{"formula": "TiTaCo4Ge2", "sg": "P4/mmm", "xc": "r2SCAN", "mean atomic volume [A^3/atom]": 12.6}